According to LAK ΔSCF on r2SCAN geometries, an In atom (with a share of the trapped electrons; neighbours O at 2.06, 2.07, 2.19 and 2.23 Å; nearest metal In at 2.99 Å; 3.21 Å from the defect) at interstitial H (charge -1; as a hydroxyl; nearest metals In at 2.6 Å, In at 2.7 Å, In at 2.7 Å, In at 3.2 Å and In at 3.2 Å) in amorphous In2O3 (remark: not checked against measurements; a learned potential made the glass; it may ionize in a larger cell; metals trap two of the electrons, and in HSE06 such forms are almost never as stable as charge +1; includes a lasting rearrangement of the glass; without the cell's charged background, about 0.2 eV higher per unit of positive charge) has an In 3d chemical shift in binding energy, referenced to the average of all In sites in the defect-free film of -0.64 eV.

At the RPBE//rev-vdW-DF2 level, nickel adatoms on the (111) face of nickel (surface cell area 0.85 nm²) (remark: not checked against measurements) shows an adlayer formation energy per adsorbate at 1.2/nm², with bulk Ni as the reference state of 1.05 eV and an adlayer formation energy per adsorbate at 18.9/nm², with bulk Ni as the reference state of 0.00 eV.

According to ωB97X-D3(BJ), gaseous WCl2Br3 (name: tribromodichlorotungsten) has a zero-point vibrational energy (ZPVE) of 0.149 eV, a smallest harmonic wavenumber of 34 cm⁻¹ and a highest harmonic frequency of 437 cm⁻¹.

According to DFT-r2SCAN, an O atom (bonded to 1 In and 3 Zn at 1.89 to 2.22 Å) in a-In-Zn-O (cation ratio In:Zn = 1:3) (defect-free quenched configuration #2) (remark: such values missed their lab check; a learned potential made the glass) has a ¹⁷O NMR quadrupolar coupling parameter C_Q of 1.71 MHz and a quadrupolar asymmetry parameter ηQ of 0.61.